ZnP2S6 (space group I-42d, tetragonal) by r2SCAN → net magnetic moment 0.0 μB/atom
Ti2V3H (space group I-4m2), (001) surface by r2SCAN → work function 3.9 eV
TaO2(CO2)2 (space group C2/m) by r2SCAN+rVV10 → formation energy -1.7 eV/atom
AgCu2AsS4 (space group Pmn21) by r2SCAN+rVV10 → net magnetic moment 0.0 μB/atom
Ag2Cu4O4(SeO3) (space group P-1) by r2SCAN+rVV10 → theoretical band gap 0.4 eV
MoCr2Al8(112) (space group C2/m, monoclinic) by r2SCAN → work function 4.2 eV
LaScSnO5 (space group P21/c) by r2SCAN+rVV10 → net magnetic moment 0.0 μB/atom
La11CoNiSb10Te(011) (space group P1, triclinic) by r2SCAN → surface energy 0.9 J/m2
SrMn2Co2Ga2Ge2 (space group P4mm) by r2SCAN → spin polarisation of a current along its best direction 5 %, largest altermagnetic splitting 0.93 eV, mean altermagnetic splitting 0.160 eV, lead of the best altermagnetic order over the best other 3.3 meV per magnetic atom
Y2V2O7 (space group Fd-3m, cubic) by r2SCAN+U → largest atomic moment 0.85 μB, magnetisation 0.19 T, lead of parallel spins over the best other order 6 meV per magnetic atom
TlOsO3 (space group R-3), transition: Néel by r2SCAN linear response, Monte Carlo → Néel temperature by linear response 380 K
Al3CO2 (space group P3) by r2SCAN+rVV10 → largest atomic moment 0.06 μB, size of the spin polarisation at Fermi level 29 %
CuAl2Sn2P5 (space group C2, monoclinic) by r2SCAN+rVV10 → theoretical least direct gap 0.95 eV
Ta2MnCo3 (space group P63/mmc), (11-20) surface by r2SCAN+rVV10 → surface energy 3.1 J/m2
hexagonal La2O3 (space group P-3m1), (01-11) surface by r2SCAN → surface energy 0.8 J/m2
C19N (space group P-1, triclinic) by r2SCAN+rVV10 → density 2.33 g/cm³, energy above competing phases 43 meV/atom, cohesive energy 7.52 eV/atom
Ni3Pd5Te (space group Amm2, orthorhombic) by r2SCAN → largest atomic moment 1.03 μB, magnetisation 0.00 T, size of the spin polarisation at Fermi level 0.00 %, lead of parallel spins over the best other order -5 meV per magnetic atom
FeNi7(0001) (space group P-6m2, hexagonal) by r2SCAN → surface energy 2.1 J/m2
Y2CoSe2F4 (space group Cm, monoclinic) by r2SCAN+rVV10 → net magnetic moment 0.0 μB/atom
Y2MoFe3 (space group P63/mmc, hexagonal) by PBEsol → net magnetic moment 0.0 μB/atom
LiHgPb2 (space group P-3m1) by r2SCAN → net magnetic moment 0.0 μB/atom
K4InTi4SbTe8 (space group P3m1) by PBEsol (remark: the magnetic order is undecided) → largest atomic moment 0.87 μB, magnetisation 0.09 T, size of the spin polarisation at Fermi level 56 %, lead of parallel spins over the best other order 0.0 meV per magnetic atom
BiSnGeO5 (space group C2/c, monoclinic) by r2SCAN → formation energy -1.6 eV/atom
Mn2Ga6P (space group P4/mmm) by r2SCAN → formation energy 0.0 eV/atom